Simulation summary

hybrid DFT (HSE06) gives CrMoPt2Ni12 in Cmmm, orthorhombic (remark: doubtful: it includes the strain energy of another functional's geometry) an excess enthalpy over a mechanical mixture of Fmmm CrPtNi6 and Fmmm MoPtNi6 of -61.55 meV atom⁻¹.